Simulation summary

At the r2SCAN level, a neutral Ag interstitial in ZrAgAl in P31m (27-atom cell) shows a largest displacement of a host atom of 1.514 Å.